Computed values

[r2SCAN] melt-quenched amorphous InGaZnO4 (quench rate 3 K/ps), O atom (bonded to 1 In and 4 Zn; 2.69 Å from the defect) at an O vacancy (charge +2; the missing O was bonded to 1 In, 1 Ga and 1 Zn; nearest metals Ga at 2.2 Å, In at 2.3 Å, Zn at 2.3 Å, Zn at 2.7 Å and Zn at 3.2 Å) (remark: such values missed their lab check; a learned potential made the glass; the sign means little, as η is near 1): quadrupole coupling C_Q of ¹⁷O = -2.85 MHz, field-gradient asymmetry η = 0.93